Computed values

formula & space group & theory & calculated band gap E$_g$ [eV] \\
\hline
ordered Cd$_{0.0625}$Zn$_{0.9375}$AlON & Cm & r²SCANh & 3.19 \\
potassium strontium vanadate & P2$_1$2$_1$2$_1$ & G0W0 with spin-orbit coupling & 6.59 \\